DFT results

ωB97M-V/SMD//B3LYP-D4 run on reaction in water in which HO2⁻ oxidizes the Si-H bond of SiH2(GeH3)-H (a molecular model of SiGe), 3 further explicit waters, etchant at 1 mol/L, multistep oxidation (remark: this method missed its lab check; probably too high, as this functional overestimates saddles with a long O-O bond) finished: Gibbs free energy of TS2 (H–O formation, Si–H and O–O cleavage, H transfer) relative to the separated reactants at 25 °C = 85.1 kJ mol⁻¹
RPBE-D3//r²SCAN+rVV10 run on Sb(OEt)3 adsorbed on α-cristobalite SiO2(101) with 4.9 single silanols per nm², coverage 0.61 per nm², intact (remark: the same calculation in r2SCAN+rVV10 missed its lab check) finished: adsorption energy, negative when adsorption is favourable = -1.08 eV
RPBE ΔSCF on r²SCAN+rVV10 geometries run on bare RuAl(110), surface Ru atom (bonded to 6 Al and 4 Ru, and to Hf of the adsorbate; 0.1 Å below the adsorbate-free surface's top heavy atom) beside reacted HfCl4 (split into Cl3Hf (on Al and Ru) and Cl (on Al and Ru)), coverage 1.00 per nm² (remark: its lab check passed, but had no case like this; other products may be lower) finished: ruthenium 3d5/2 core-electron binding energy shift (ΔCEBE) from the same level in the substrate = 0.14 eV
scalar-relativistic CCSD(T) run on isolated neutral He–Cs atom pair, lowest electronic state found, relative to the separate atoms (remark: not checked against measurements) finished: two-body interaction energy at 1.6 Å separation = 5.164 eV, two-body interaction energy at 1.8 Å separation = 2.724 eV, two-body interaction energy at 2 Å separation = 1.425 eV, two-body interaction energy at 2.2 Å separation = 0.755 eV, two-body interaction energy at 2.4 Å separation = 0.418 eV, two-body interaction energy at 2.6 Å separation = 0.250 eV
PBE0-D3(BJ) on r²SCAN+rVV10 geometries run on a-SiN:H with 20 at.% H (Si44N62H26 model), reaction Si-H + H2O → Si-OH + H2 of one molecule with one Si-H bond, at one 1.48 Å bond picked for a low transition state, with the attacked Si bonded to 1 H and 3 N, and the leaving H to 1 Si (remark: not checked against measurements; the glass is a bond-switching model) finished: ΔE(free molecule + empty glass → pre-reaction complex) = -0.76 eV
rev-vdW-DF2 run on TiNF3(ads) → TiNF2(ads) + F(ads) on TiN(100) with mixed N/Ti termination (remark: this method puts whole depositions too far uphill) finished: ΔE_rxn (species adsorbed separately) = 0.61 eV
r²SCAN+rVV10 run on adsorbed Mo(C6H6)2 on amorphous Al2O3 at an OH coverage of 7.2 groups per nm², coverage 0.90 per nm², intact (remark: one small patch, and a learned potential made the glass; the surface is metastable, as it has a lower form) finished: surface distortion energy = 0.04 eV, deformation energy of the adsorbate = 0.02 eV, E_int between the deformed adsorbate and surface = -0.97 eV, non-local van der Waals contribution to the adsorption energy = -0.56 eV
rev-vdW-DF2 run on reaction Ti(N(CH3)2)2* → Ti(CH3NCH2)(N(CH3)2)* + H* on Al-terminated γ-TiAl(110) (remark: the barrier may be too low, as DFT didn't follow the whole path) finished: C–H distance in the transition state, breaking bond = 1.59 Å, rigid-slab imaginary frequency at the first-order saddle point, given as a positive number = 956 cm-1, q_ads(TS), net Bader charge = -0.90 e, zero-point energy contribution to the forward activation barrier = -0.12 eV